DFT results

compound & space group & case & functional & remark & hole mass (harmonic mean over directions) [m_e] \\
\hline
LuScO3 & R3m & on the lattice of GaScO3 & r2SCAN & - & 1.113 \\
CeCs2I6 & #164 & - & SOGGA11 & doubtful & 1.132 \\
C2N2O6S2 & #15 & at 1.5 GPa & rVV10 & doubtful & 6.482 \\
ordered Cd0.2Zn0.8Se & #119 & - & optB88-vdW & - & 0.227 \\
Ca3GeO5 & #215 & -1% biaxial strain in the (001) plane & vdW-DF2 & doubtful & 2.135 \\
Ca3CdO4 & R-3m & - & r2SCAN & - & 0.870 \\
sulfur (S) & #154 & - & r2SCAN & - & 1.679 \\
C6H3F3 & #15 & at 6 GPa & LDA & doubtful & 3.717 \\